DFT results

amorphous In-Ga-Zn oxide (In:Ga:Zn = 5:1:3), O atom (bonded to 1 In and 2 Ga; 3.03 Å from the defect) at interstitial H (charge -1; as a hydroxyl; nearest metals In at 2.5 Å, In at 2.6 Å, In at 2.6 Å, Ga at 2.7 Å and Zn at 3.0 Å) by r²SCAN (remark: not checked against measurements; a learned potential made the glass; it may ionize in a larger cell; metals trap two of the electrons, and in HSE06 such forms are almost never as stable as charge +1; without the cell's charged background, about 0.2 eV higher per unit of positive charge; with the core hole its sign may differ) => O 1s XPS binding energy shift (initial-state approximation) referenced to the mean of all O sites in the defect-free film 0.60 eV, initial-state O 1s core-level binding energy shift relative to the same atom in the defect-free structure 0.00 eV
2H-WSe2, v_{Se}–Re_{W}, 2H polytype, at the measured lattice, charge +1, atom: Se with 1 Re at 2.50 Å and 2 W at 2.52 to 2.53 Å, 2.5 Å from the defect by r²SCAN ΔSCF (remark: such values missed their lab check, which had only other elements) => Se 3d core-level shift relative to the perfect crystal 0.61 eV, Se 3d initial-state CLS vs. defect-free bulk 0.68 eV, core-hole screening component of the selenium 3d XPS chemical shift vs. the defect-free crystal -0.07 eV
Ta2AlC (P63/mmc), B trapped at a vacancy of Ta, B next to 2 Al and 4 Ta, one Al atom moved from its own site to a site of Ta by r²SCAN (remark: not checked against measurements; the lowest interstitial has a host atom off its site, which may take a high barrier to reach; in the undisturbed crystal it would dissolve less, bind to vacancies more strongly and perhaps move faster; a site further from the vacancy may bind it more) => interstitial B–vacancy binding energy without zero-point correction (positive = attractive) 0.02 eV, binding energy Eb between the vacancy and the B interstitial (zero-point vibrations included, positive if binding is favourable) 0.10 eV
the reaction SiH3Cl* → SiH3* + Cl* on Si-terminated tetragonal MoSi2(112) precovered with 5.6 I per nm², 1.24 nm² cell by r²SCAN+rVV10//rev-vdW-DF2 (remark: the same calculation in rev-vdW-DF2 missed its lab check on clean surfaces' barriers; the barrier may be too high, as the path starts above the reactants' lowest state; the surface itself rearranges; the layer rearranges into a higher form than its reference, and a lower one may exist; the search may have missed a lower arrangement of the layer) => transition-state energy referenced to the vapor-phase reactant 1.35 eV